* Cu_5 on Si(100)-(2×1) fully terminated by Cl at one Cl per dimer atom, most stable configuration found, no reaction with the surface: r2SCAN+rVV10 (remark: this method missed its lab check; an atom lies within the surface; rests on an intact structure that is metastable against reacting with the surface) dissociation energy into adsorbed 3-atom and 2-atom clusters 0.95 eV